First-principles data

When Hf<sub>3</sub>ZrTeS<sub>4</sub>Se<sub>3</sub> (space group #8) is calculated with PBE+D3(BJ), the E<sub>mix</sub> (ref. Hf<sub>3</sub>ZrS<sub>5</sub>Se<sub>3</sub> and Hf<sub>3</sub>ZrTe<sub>5</sub>Se<sub>3</sub>, both Cm) is 2.071 meV per atom.